formula	case	method	remark	⁹¹Zr nuclear quadrupole coupling constant (NQCC) [MHz]	asymmetry of the EFG tensor	Voronoi spin population of the atom [electrons]	site-projected net spin of s character (PAW sphere) [electrons]	l = 1 component of the spin population in the atom's PAW sphere [electrons]	d contribution to the site's PAW-sphere spin magnetisation [electrons]
m-zirconia	scandium-on-zirconium substitution (Sc_Zr), charge 0, spin 1/2, about C1 symmetry, nucleus: Zr with 7 O at 2.04 to 2.24 Å, 2.17 Å from the atom with the most spin	HSE06	a lower, rearranged state exists	10.6	0.88	-0.014	-0.003	-0.001	-0.011